SevenNet-l3i5 (machine-learned potential) run on Cu3PtNi3 in R3m, rhombohedral finished: K_0 = 173 GPa